formula & symmetry & case & method & volume [Å³ per atom] \\
\hline
famatinite-type In$_3$GaAs$_4$ & - & - & GGA-PBEsol & 26.8 \\
rhombohedral Mg$_4$RhPd$_2$Ag & R$\bar{3}$m & (0001) biaxial strain, ε = +3% & PET-OMat-S (machine-learned potential) & 17.1 \\